Calculated properties

Task: estimate the DFT-r2SCAN result for a (100)-oriented surface of KNaSmTaO5 (P4/nmm, #129) (t_film = 8.5 Å) (remark: doubtful: the cells may differ in a second way, such as a distortion that only some of them made, so their differences needn't come from the stated change).
Answer: ionization energy 3.3 eV

Q: What does mBEEF give for the (11-20) surface of Rb2NaRhBr6 (P-3m1) (11.0 Å film)?
A: The ionization energy is 6.3 eV.

Task: estimate the HISS result for a (010)-oriented surface of InGa2Al2P5 (Cm, #8) (t_film = 7.8 Å).
Answer: ionization energy 6.3 eV

Q: What does DFT-r2SCAN give for a (110)-oriented surface of PtNiSb4 (P2/m, #10) (t_film = 6.3 Å)?
A: The ionization energy is 4.7 eV.

Task: estimate the DFT-HSE06 result for a (11-20)-oriented surface of potassium tantalate (R-3, #148) (t_film = 10.9 Å).
Answer: ionization energy 7.4 eV

Task: estimate the DFT-HSE06 result for a (110)-oriented surface of MgTiIrAl (F-43m, #216) (t_film = 4.4 Å).
Answer: ionization energy 4.3 eV

Task: estimate the DFT-HSE06 result for the (100) surface of CdHg2S3 (I-4m2) (8.3 Å film).
Answer: ionization energy 6.2 eV

Q: What does DFT-r2SCAN give for a (010) slab of Bi5Sb7 (thickness ≈ 13 Å, indexed as {11-20} in the underlying hexagonal cell)?
A: The ionization energy is 4.5 eV.

Task: estimate the DFT-PBEsol result for a (010)-oriented surface of Pb5CdS6 (C2/m, #12) (t_film = 12.3 Å).
Answer: ionization energy 4.6 eV

Q: What does DFT-HSE06 give for a (001)-oriented surface of Sr2SnS3 (C2/c, #15) (t_film = 11.9 Å)?
A: The ionization energy is 4.0 eV.

Task: estimate the BEEF-vdW result for the (11-20) surface of HgZn3STe3 (P3m1) (8.5 Å film).
Answer: ionization energy 5.5 eV

Task: estimate the HSE06+D3 result for an isolated sheet of C3NH5Br (P-1, #2) (2 monolayers).
Answer: ionization energy 7.5 eV